DFT results

gaseous Mo(MeCp)⁻, septet, anion of: (methylcyclopentadienyl)molybdenum / B2GP-PLYP-D3(BJ)//ωB97X-D3(BJ) / electronic energy of the triplet relative to the septet: 0.39 eV